Task: estimate the DFT (r2SCAN) result for an O atom (bonded to 2 In and 1 Ga; to 2 In and 2 Ga without the defect; 2.53 Å from the defect) at an O vacancy holding one H (charge -1; as H on metal; the missing O was bonded to 3 Ga; nearest metals Ga at 1.9 Å, Ga at 2.4 Å, Ga at 2.5 Å, Ga at 2.7 Å and Zn at 3.4 Å) in amorphous InGaZnO4 (cooled at 3 K/ps) (remark: such values missed their lab check; a learned potential made the glass; it may ionize in a larger cell; metals trap two of the electrons, and in HSE06 such forms are almost never as stable as charge +1).
Answer: quadrupole coupling C_Q of ¹⁷O 4.07 MHz and field-gradient asymmetry η 0.41